Calculated properties

Q: What does transition-state theory on rev-vdW-DF2//r2SCAN+rVV10 give for the reaction Ru(EtCp)2 → C14H17Ru* + H* (by C-H scission, on the surface's metal atoms; Ru(EtCp)2 = bis(ethylcyclopentadienyl)ruthenium) at a full inhibitor layer of (dimethylamino)dimethyl(octyl)silane (bound by SiMe2(nOct)(NMe2) → SiC12H28N* + ½ H2; 1.1 per nm²), less one molecule per cell, on bare (100) face of TiN (1.78 nm² slab cell, gas phase at 10 Pa) (remark: not checked against measurements; its electronic state is in doubt; with estimated vibrations)?
A: The Arrhenius activation energy of the reaction from the adsorbed state (250 °C) is 1.41 eV, the log10 of the rate constant of the reaction from the adsorbed state in s⁻¹ (250 °C) is -0.1, the log10 of the reverse rate constant in s⁻¹ (250 °C) is 6.5 and the log10 of the reaction probability per collision (250 °C) is -8.9.

Q: What does r2SCAN+rVV10 give for the reaction O-[C3H9Si]* + Co(iPr-amd)2 → O-Co(iPr-amd)* + [C3H9Si]iPr-amd (Co(iPr-amd)2 = bis(N,N'-diisopropylacetamidinato)cobalt) at a full inhibitor layer of (dimethylamino)trimethylsilane (bound by SiMe3(NMe2) + H* → SiC3H9* + C2H7N; 0.7 per nm²) on methylated amorphous SiO₂ with 2.8 Si-CH₃/nm² and 1.4 OH/nm² (model of SiOCH) (slab cell with a surface area of 1.45 nm²) (remark: one patch of a glass that a learned potential made; the slab may have a lower form)?
A: The Bader charge of the reacting O atom at the transition state is -1.62 e, the Bader charge of the reacting Si atom at the transition state is 2.99 e, the Bader charge of the reacting Co atom at the transition state is 1.25 e and the Bader charge of the reacting N atom at the transition state is -1.36 e.

Task: estimate the r2SCAN+rVV10 result for the reaction HfI4 → HfI3* + I* at a full inhibitor layer of aniline (bound by aniline → C6H6N* + ½ H2; 2.7 per nm²), less one molecule per cell, on clean W(110) surface (slab cell with a surface area of 1.48 nm²).
Answer: reacting Hf-I distance at the transition state 4.65 Å, reacting Hf-W distance at the transition state 2.79 Å and reacting I-W distance at the transition state 2.73 Å

Q: What does transition-state theory on optB88-vdW//r2SCAN+rVV10 give for the reaction O-[C3H9Si]* + HfCl4 → O-HfCl3* + [C3H9Si]Cl at a full inhibitor layer of (dimethylamino)trimethylsilane (bound by SiMe3(NMe2) + H* → SiC3H9* + C2H7N; 3.1 per nm²) on hydroxylated monoclinic HfO2(-111), with 2.3 terminal OH and 2.3 bridging OH per nm² (1.31 nm² cell, gas at 10 Pa) (remark: not checked against measurements; a higher saddle may lie on the way; with estimated vibrations)?
A: The log10 of the net rate per site in s⁻¹, ignoring competing reactions (150 °C) is -28.4, the log10 of the net rate per site in s⁻¹, ignoring competing reactions (250 °C) is -23.2 and the log10 of the net rate per site in s⁻¹, ignoring competing reactions (350 °C) is -19.7.

Task: estimate the optB88-vdW//r2SCAN+rVV10 result for bis(ethylcyclopentadienyl)ruthenium adsorbed on bare Ru(10-10) (0.92 nm² cell) (remark: not checked against measurements; crowded by its periodic images; its electronic state is in doubt; r2SCAN+rVV10's magnetism here may be an artefact; the adsorbed molecule has a nearly broken bond).
Answer: molecular adsorption energy (negative if bound) -3.43 eV

Task: estimate the transition-state theory on r2SCAN+rVV10 result for the reaction Ru(tmm)(CO)3 → Ru(tmm)(CO)2* + CO* (Ru(tmm)(CO)3 = tricarbonyl(trimethylenemethane)ruthenium) at a full inhibitor layer of diethyl sulfide (bound by Et2S → C4H9S* + ½ H2; 2.7 per nm²) on clean Cu(111) surface (1.48 nm² slab cell, gas phase at 10 Pa) (remark: not checked against measurements; the inhibitors move aside, over an unknown barrier; the top may be a constrained point on the way into the layer; with estimated vibrations).
Answer: Arrhenius activation energy of the reaction from the adsorbed state (250 °C) 0.80 eV, log10 of the prefactor of the reaction from the adsorbed state in s⁻¹ (250 °C) 12.6, log10 of the rate constant of the reaction from the adsorbed state in s⁻¹ (250 °C) 4.9, log10 of the reverse rate constant in s⁻¹ (250 °C) 9.2 and log10 of the forward rate per site in s⁻¹, ignoring the reverse reaction (250 °C) -5.8